[DFT-r2SCAN] Mn at the (11-22)[1-100] symmetric tilt grain boundary in hcp Ru, one solute atom per 0.95 nm² (remark: not checked against measurements; the host has moments that may be an artifact): surface segregation energy from a substitutional site in bulk Ru, solute at its most stable site on either fracture surface (negative if bound) = -0.92 eV
[DFT-r2SCAN] Ni at the Ru(0001)/TiN(111) coincidence interface with Ti-terminated TiN, one solute atom per 1.01 nm², matched at 16:13 surface cells, rotated by 13.9°, TiN strained by 0.3% and 0.3% (remark: not checked against measurements; an idealized interface, with no sites tried inside the TiN; the conductor would break within itself first): surface segregation energy, substitutional solute in bulk Ru to the TiN fracture surface, negative if bound = -0.21 eV
[DFT-r2SCAN] Mn at the coincidence-site-lattice interface Ru(0001)/β-Si3N4(0001), one solute atom per 1.58 nm², matched at 25:3 surface cells, rotated by 30°, Si3N4 strained by 2.6% and 2.6% (remark: not checked against measurements; an idealized interface, with no sites tried inside the Si3N4): free-surface segregation energy in ruthenium, solute on the Ru fracture surface, referenced to a bulk substitutional site (negative if bound) = -0.70 eV
[DFT-r2SCAN] Zn at the coincidence-site-lattice interface Ru(0001)/bcc Ta(110), one solute atom per 0.76 nm², matched at 6:5 surface cells, rotated by 19.5°, Ta strained by 0.2% and -1.8% (remark: not checked against measurements; an idealized interface, with no sites tried inside the Ta; the conductor would break within itself first): free-surface segregation energy in ruthenium, solute on the Ru fracture surface, referenced to a bulk substitutional site (negative if bound) = -1.33 eV